Formula & Space group & Case & Method & Remark & Result \\
\hline
paraelectric Al$_2$BaO$_4$ & - & (0001) biaxial strain, ε = -1.2% & DFT-r2SCAN & doubtful & hole mass (harmonic mean over directions) 2.118 m_e \\
Ga2Sc3N5 & C2/m & - & DFT-PBEsol & - & hole mass (harmonic mean over directions) 0.465 m_e \\
C2P2O6Te2 & C2/c & at 6 GPa & DFT (LDA) & - & hole mass (harmonic mean over directions) 0.402 m_e \\
Ti$_2$Tl$_2$O$_7$ & C2/m & - & SCAN+rVV10 & - & hole mass (harmonic mean over directions) 1.387 m_e \\
Cd$_4$Mg$_4$Te$_3$SSe$_4$ & P1 & lattice fixed to that of Mg$_4$Pb$_4$Te$_3$SSe$_4$ & DFT-PBEsol & doubtful & hole mass (harmonic mean over directions) 0.350 m_e \\
WTiO$_5$ & Pmc2$_1$ & - & vdW-DF2 & doubtful & hole mass (harmonic mean over directions) 1.747 m_e \\
ordered Mg$_{0.5}$Zn$_{0.5}$O & Cm & (001) biaxial strain, ε = +1.6% & DFT-PBEsol & doubtful & hole mass (harmonic mean over directions) 0.880 m_e \\
PdRb$_2$F$_3$Cl & Amm2 & - & TASK & doubtful & hole mass (harmonic mean over directions) 2.292 m_e \\
Ag2MgGeSe3Te & Cm & - & DFT-r2SCAN & - & hole mass (harmonic mean over directions) 0.232 m_e \\
Pb$_5$S$_2$SeTe$_2$ & I4mm & (110) biaxial strain, ε = +0.8% & DFT-r2SCAN & - & hole mass (harmonic mean over directions) 0.316 m_e; energy relative to the unstrained cell 1.100 meV/atom; mean in-plane stress, positive in tension 0.737 GPa \\
TaSrNO$_2$ & Pmc2$_1$ & under uniaxial strain of +2% in the [010] direction & DFT-PBEsol & doubtful & hole mass (harmonic mean over directions) 0.653 m_e \\
In$_3$YLa$_2$S$_6$ & C2/m & - & DFT-r2SCAN & - & hole mass (harmonic mean over directions) 0.363 m_e; shear modulus (Hill average) 20.16 GPa; Young's modulus (Hill average) 52.31 GPa; Poisson's ratio (Hill average) 0.297; longitudinal speed of sound in a polycrystal 3.948 km/s \\
Ta$_2$BaSe$_2$S$_4$ & Cm & under an applied pressure of 2 GPa & rSCAN & - & hole mass (harmonic mean over directions) 0.478 m_e \\
C28H14O6 & P21/c & at 2 GPa & MVS & - & hole mass (harmonic mean over directions) 2.243 m_e \\
alpha-WO$_3$ & P4/ncc & - & DFT-r2SCAN & doubtful & hole mass (harmonic mean over directions) 1.764 m_e \\
C$_{14}$H$_4$Te$_{12}$ & P2$_1$ & - & DFT (LDA) & - & hole mass (harmonic mean over directions) 0.924 m_e \\
MgCa$_5$Te$_5$S & Cm & (100) biaxial strain, ε = -0.75% & DFT-PBEsol & - & hole mass (harmonic mean over directions) 0.361 m_e; energy relative to the unstrained cell 0.880 meV/atom; mean in-plane stress, positive in tension -0.589 GPa \\
C$_4$H$_{12}$Br$_6$O$_4$Ta$_2$ & P$\bar{1}$ & under an applied pressure of 1.5 GPa & rVV10 & - & hole mass (harmonic mean over directions) 2.994 m_e \\
SiH3Cl & Cmc21 & - & HSE06+D3 & doubtful & hole mass (harmonic mean over directions) 1.795 m_e \\
AlGa$_2$As$_3$ & Cmc2$_1$ & Cmc21 atomic arrangement with 33% mixed pairs & DFT-PBEsol & - & hole mass (harmonic mean over directions) 0.150 m_e \\
cubic double perovskite TaScPb$_2$O$_6$ & - & - & DFT (LDA) & - & hole mass (harmonic mean over directions) 0.435 m_e \\
TlCs$_2$Cl$_5$ & I4mm & under uniaxial strain of +0.75% in the [110] direction & WC & - & hole mass (harmonic mean over directions) 2.490 m_e \\
C$_{14}$H$_4$S$_{12}$ & P$\bar{1}$ & - & rVV10 & doubtful & hole mass (harmonic mean over directions) 1.653 m_e \\
CuMn2InS4 & I-42m & on the lattice of CuMn2InSe4 & DFT-PBEsol & doubtful & hole mass (harmonic mean over directions) 2.863 m_e \\